First-principles data

formula	space group	case	functional	magnetic moment [Bohr magnetons per atom]
trigonal Cr$_4$ZrSe$_8$	P-3m1	biaxially strained by +2.25% in the (0001) plane, cell otherwise fixed	HSE06	0.92